DFT results

CuCo₂FeCr₈S₁₆ (R3m); r²SCAN; electric field gradient Vzz at Cu: 0.37 ×10²¹ V/m²; ηQ(Cu): 0.00; modulus of the copper nuclear quadrupole coupling e²Qq/h: 1.95 MHz; position of the highest-frequency peak in the copper NQR spectrum: 0.975 MHz; electric field gradient Vzz at Fe: -1.22 ×10²¹ V/m²; ηQ(Fe): 0.00